YSc2AlN4 [P2/m]
functional: GGA-PBEsol
lowest ω_opt(Γ) (< 0 if imaginary): -88.98 cm^-1

GeSe, atomically thin sheet, +2.25% uniaxial strain along a shortest lattice vector, other dimensions held
functional: LDA
lowest ω_opt(Γ) (< 0 if imaginary): 63.49 cm^-1